HSE06 on r2SCAN geometries gives a Ga atom (bonded to 5 O at 1.82 to 2.17 Å) in amorphous ternary oxide containing indium and gallium in a mole ratio of 1 to 5 (defect-free, melt-quenched sample 7) (remark: such values missed their lab check; a learned potential made the glass) a nuclear quadrupole coupling constant C_Q of ⁷¹Ga of 13.2 MHz.

HSE06 on r2SCAN geometries predicts that a Ga atom (bonded to 5 O; 3.66 Å from the defect) at an O vacancy (charge 0; the missing O was bonded to 3 Ga; nearest metals Ga at 1.4 Å, Ga at 1.7 Å, Ga at 2.3 Å, Ga at 3.0 Å and Ga at 3.6 Å) in amorphous Ga2O3 (remark: such values missed their lab check; a learned potential made the glass) has a nuclear quadrupole coupling constant C_Q of ⁷¹Ga of 20.5 MHz.

r²SCAN gives a Ga atom (bonded to 4 O; 3.62 Å from the defect) at interstitial H (charge +1; as a hydroxyl; nearest metals Ga at 2.6 Å, Ga at 2.6 Å, In at 2.7 Å, Zn at 2.8 Å and Ga at 2.8 Å) in amorphous phase of In-Ga-Zn-O with 2:3:1 cation stoichiometry (remark: such values missed their lab check; a learned potential made the glass; includes a lasting rearrangement of the glass) a nuclear quadrupole coupling constant C_Q of ⁷¹Ga of 20.4 MHz and an EFG asymmetry parameter η of 0.54.

HSE06 on r2SCAN geometries predicts that a Ga atom (bonded to 4 O at 1.83 to 1.87 Å) (the 3rd highest in coupling of 3 such) in amorphous In-Ga-Zn oxide (In:Ga:Zn = 1:4:1) (defect-free, quenched sample 6) (remark: such values missed their lab check; a learned potential made the glass) has a nuclear quadrupole coupling constant C_Q of ⁷¹Ga of -19.3 MHz.

r²SCAN predicts that a Ga atom (bonded to 5 O; 3.61 Å from the defect) at an O vacancy holding two H (charge 0; as two H on metals; the missing O was bonded to 2 In and 1 Ga; nearest metals Ga at 1.9 Å, Ga at 2.7 Å, In at 2.9 Å, Ga at 3.2 Å and In at 3.3 Å) in amorphous ternary oxide containing indium and gallium in a mole ratio of 1 to 2 (remark: such values missed their lab check; a learned potential made the glass) has a nuclear quadrupole coupling constant C_Q of ⁷¹Ga of 23.1 MHz and an EFG asymmetry parameter η of 0.59.

r²SCAN predicts that a Ga atom (bonded to 4 O at 1.82 to 1.90 Å) (the lower in coupling of 2 such) in amorphous ternary oxide containing gallium and zinc in a mole ratio of 2 to 1 (defect-free, melt-quenched sample 4) (remark: such values missed their lab check; a learned potential made the glass) has a nuclear quadrupole coupling constant C_Q of ⁷¹Ga of -16.6 MHz and an EFG asymmetry parameter η of 0.79.

r²SCAN predicts that a Ga atom (bonded to 4 O; 2.44 Å from the defect) at interstitial H (charge +1; as a hydroxyl; nearest metals Ga at 2.4 Å, Ga at 2.5 Å, Zn at 2.8 Å, In at 3.4 Å and Zn at 3.5 Å) in amorphous phase of In-Ga-Zn-O with 1:3:6 cation stoichiometry (remark: such values missed their lab check; a learned potential made the glass) has a nuclear quadrupole coupling constant C_Q of ⁷¹Ga of 20.4 MHz and an EFG asymmetry parameter η of 0.85.

r²SCAN gives a Ga atom (bonded to 4 O; 3.39 Å from the defect) at an O vacancy holding two H (charge 0; as two H on metals; the missing O was bonded to 4 In; nearest metals In at 2.1 Å, In at 2.2 Å, In at 2.5 Å, In at 2.5 Å and Ga at 3.6 Å) in amorphous phase of In-Ga-Zn-O with 3:1:2 cation stoichiometry (remark: such values missed their lab check; a learned potential made the glass) a nuclear quadrupole coupling constant C_Q of ⁷¹Ga of 9.3 MHz and an EFG asymmetry parameter η of 0.79.

r²SCAN gives a Ga atom (neighbours O at 1.87, 1.87 and 1.95 Å; H at 1.56 Å; nearest metal Ga at 3.03 Å; 1.56 Å from the defect) at an O vacancy holding one H (charge +1; as H on metal; the missing O was bonded to 2 Ga and 1 Zn; nearest metals Ga at 1.8 Å, Ga at 2.2 Å, Zn at 2.4 Å, Ga at 2.9 Å and Ga at 3.1 Å) in amorphous ternary oxide containing gallium and zinc in a mole ratio of 5 to 1 (remark: such values missed their lab check; a learned potential made the glass) a nuclear quadrupole coupling constant C_Q of ⁷¹Ga of -23.0 MHz and an EFG asymmetry parameter η of 0.63.

HSE06 on r2SCAN geometries predicts that a Ga atom (bonded to 5 O; 3.93 Å from the defect) at an O vacancy holding two H (charge 0; as two H on metals; the missing O was bonded to 2 In and 1 Ga; nearest metals Ga at 1.7 Å, In at 2.2 Å, In at 2.2 Å, In at 3.6 Å and Ga at 3.7 Å) in amorphous ternary oxide containing indium and gallium in a mole ratio of 1 to 1 (remark: such values missed their lab check; a learned potential made the glass) has a nuclear quadrupole coupling constant C_Q of ⁷¹Ga of 20.7 MHz.

HSE06 on r2SCAN geometries gives a Ga atom (bonded to 5 O; 3.66 Å from the defect) at an O vacancy (charge +2; the missing O was bonded to 2 In, 1 Ga and 1 Zn; nearest metals In at 2.3 Å, In at 2.5 Å, Ga at 2.5 Å, Zn at 2.5 Å and In at 3.3 Å) in amorphous phase of In-Ga-Zn-O with 1:2:1 cation stoichiometry (remark: such values missed their lab check; a learned potential made the glass) a nuclear quadrupole coupling constant C_Q of ⁷¹Ga of 13.3 MHz.

HSE06 on r2SCAN geometries predicts that a Ga atom (neighbours O at 1.91, 1.93, 2.05, 2.10 and 2.12 Å; H at 1.76 Å; nearest metal Ga at 2.99 Å; 1.76 Å from the defect) at an O vacancy with one H 3.6 Å away (charge -1; as H on metal; the missing O was bonded to 2 In and 1 Ga; the metals nearest to the vacant site are Zn at 1.5 Å, In at 1.9 Å, Zn at 2.1 Å, Zn at 2.6 Å and Ga at 3.0 Å) in amorphous InGaZnO4 (cooled at 270 K/ps) (remark: such values missed their lab check; a learned potential made the glass; metals trap two of the electrons, and in HSE06 such forms are almost never as stable as charge +1; includes a lasting rearrangement of the glass) has a nuclear quadrupole coupling constant C_Q of ⁷¹Ga of 17.5 MHz and an EFG asymmetry parameter η of 0.50.

r²SCAN predicts that a Ga atom (bonded to 4 O at 1.82 to 1.87 Å) in amorphous ternary oxide containing indium and gallium in a mole ratio of 3 to 1 (defect-free, melt-quenched sample 6) (remark: such values missed their lab check; a learned potential made the glass) has a nuclear quadrupole coupling constant C_Q of ⁷¹Ga of -6.0 MHz and an EFG asymmetry parameter η of 0.75.

LAK on r2SCAN geometries predicts that a Ga atom (bonded to 5 O; 3.88 Å from the defect) at an O vacancy holding one H (charge -1; as H on metal; the missing O was bonded to 1 In and 2 Ga; nearest metals In at 1.5 Å, Ga at 2.1 Å, Ga at 2.1 Å, In at 3.2 Å and Ga at 3.4 Å) in amorphous ternary oxide containing indium and gallium in a mole ratio of 2 to 1 (remark: such values missed their lab check; a learned potential made the glass; the structure isn't a minimum in HSE06; it may ionize in a larger cell; metals trap two of the electrons, and in HSE06 such forms are almost never as stable as charge +1) has a nuclear quadrupole coupling constant C_Q of ⁷¹Ga of 14.8 MHz.

HSE06 on r2SCAN geometries gives a Ga atom (bonded to 4 O; to 5 O without the defect; 2.44 Å from the defect) at an O vacancy (charge +2; the missing O was bonded to 2 Ga and 2 Zn; nearest metals Ga at 2.1 Å, Zn at 2.2 Å, Zn at 2.4 Å, Ga at 2.4 Å and Zn at 3.2 Å) in amorphous phase of In-Ga-Zn-O with 2:1:3 cation stoichiometry (remark: such values missed their lab check; a learned potential made the glass) a nuclear quadrupole coupling constant C_Q of ⁷¹Ga of 31.5 MHz.

LAK on r2SCAN geometries gives a Ga atom (bonded to 4 O; 3.77 Å from the defect) at an O vacancy (charge 0; the missing O was bonded to 2 Ga and 1 Zn; nearest metals Ga at 1.5 Å, Ga at 1.7 Å, Zn at 2.5 Å, Ga at 3.5 Å and Ga at 3.8 Å) in amorphous Ga-Zn oxide (Ga:Zn = 1:1) (remark: such values missed their lab check; a learned potential made the glass) a nuclear quadrupole coupling constant C_Q of ⁷¹Ga of 15.1 MHz.

r²SCAN predicts that a Ga atom (bonded to 4 O; to 5 O without the defect; 3.04 Å from the defect) at interstitial H (charge +1; as a hydroxyl; nearest metals Ga at 2.3 Å, Zn at 2.5 Å, Ga at 2.7 Å, In at 2.7 Å and Ga at 3.0 Å) in amorphous In-Ga-Zn oxide (In:Ga:Zn = 3:2:1) (remark: such values missed their lab check; a learned potential made the glass; the sign means little, as η is near 1) has a nuclear quadrupole coupling constant C_Q of ⁷¹Ga of -16.1 MHz and an EFG asymmetry parameter η of 1.

HSE06 on r2SCAN geometries predicts that a Ga atom (bonded to 4 O; 3.86 Å from the defect) at an O vacancy (charge 0; the missing O was bonded to 4 Zn; nearest metals Zn at 1.6 Å, Zn at 1.9 Å, Zn at 1.9 Å, Zn at 3.0 Å and In at 3.6 Å) in amorphous phase of In-Ga-Zn-O with 1:1:4 cation stoichiometry (remark: such values missed their lab check; a learned potential made the glass) has a nuclear quadrupole coupling constant C_Q of ⁷¹Ga of 16.2 MHz.

HSE06 on r2SCAN geometries predicts that a Ga atom (bonded to 4 O at 1.82 to 1.88 Å) in amorphous ternary oxide containing gallium and zinc in a mole ratio of 1 to 2 (defect-free, melt-quenched sample 3) (remark: such values missed their lab check; a learned potential made the glass; the sign means little, as η is near 1) has a nuclear quadrupole coupling constant C_Q of ⁷¹Ga of -16.1 MHz.